DFT results

bare Ru(0001), (1,3-cyclohexadiene)(p-cymene)ruthenium adsorbed, 1.01 nm² cell / r2SCAN+rVV10 (remark: crowded by its periodic images; the adsorbed molecule has a nearly broken bond) / molecular adsorption energy (negative if bound) -3.37 eV
bare amorphous Al2O3, HfCl4 adsorbed, 1.11 nm² cell / rev-vdW-DF2//r2SCAN+rVV10 (remark: this method missed its lab check on desorption; one patch of a glass that a learned potential made) / molecular adsorption energy (negative if bound) -2.72 eV
methylated amorphous SiO2 (a model of SiOCH), with 2.8 Si-CH3 and 1.4 OH per nm², MoCl5 adsorbed on a full inhibitor layer of bis(dimethylamino)dimethylsilane (bound by SiMe2(NMe2)2 + H* → SiC4H12N* + C2H7N; 0.7 per nm²), 1.45 nm² cell / rev-vdW-DF2//r2SCAN+rVV10 (remark: not checked against measurements; one patch of a glass that a learned potential made; the adsorbed precursor is ionized, so this holds only at about one per cell; the slab may have a lower form) / molecular adsorption energy (negative if bound) -0.75 eV
bare W(110), MoCl5 adsorbed on a full inhibitor layer of p-toluidine (bound by toluidine → C7H8N* + ½ H2; 2.0 per nm²), less one molecule per cell,, 1.48 nm² cell / rev-vdW-DF2//r2SCAN+rVV10 (remark: not checked against measurements) / molecular adsorption energy (negative if bound) -7.07 eV
amorphous Si3N4 with 4.3 NH2 and 4.3 NH per nm², SiH2I2 adsorbed, 1.16 nm² cell / rev-vdW-DF2//r2SCAN+rVV10 (remark: not checked against measurements; one patch of a glass that a learned potential made; the adsorbed molecule has a nearly broken bond; the slab has a lower form) / molecular adsorption energy (negative if bound) -0.92 eV
amorphous HfO2 surface with an OH density of 6.7 nm⁻², dichlorobis(cyclopentadienyl)hafnium adsorbed on a full inhibitor layer of bis(dimethylamino)dimethylsilane (bound by SiMe2(NMe2)2 + H* → SiC4H12N* + C2H7N; 1.7 per nm²), less one molecule per cell,, in-plane cell area 1.19 nm² / r2SCAN+rVV10 (remark: not checked against measurements; one patch of a glass that a learned potential made) / molecular adsorption energy (negative if bound) -1.31 eV
bare Cu(111), tetrakis(ethylmethylamido)hafnium adsorbed on a full inhibitor layer of butanethiol (bound by BuSH → C4H9S* + ½ H2; 6.1 per nm²), less one molecule per cell,, 1.48 nm² cell / rev-vdW-DF2//r2SCAN+rVV10 (remark: not checked against measurements) / molecular adsorption energy (negative if bound) -0.58 eV